DFT results

With r2SCAN meta-GGA, we obtain for the Si-Cl pair (Si on Ru's site and Cl off-centre on a vacant Ru site) in ruthenium metal (P6_3/mmc, hexagonal) (96-site supercell, 3.21 Å apart, on lattice sites 2.71 Å apart, sharing no host neighbours, Cl beside 4 Ru) a shortest Cl-Ru interatomic distance of 2.35 angstrom and an off-center displacement of Cl of 0.54 angstrom.